## Zn2AuInO4 [R3m], temperature: 300
scattering in proportion to the density of states in r2SCAN with spin-orbit coupling results
Seebeck coefficient without doping at 300 K, with scattering in proportion to the density of states: -163 μV/K

## Bi2PoTe2 [#12], temperature: 300
scattering in proportion to the density of states in r2SCAN with spin-orbit coupling results
Seebeck coefficient without doping at 300 K, with scattering in proportion to the density of states: -5 μV/K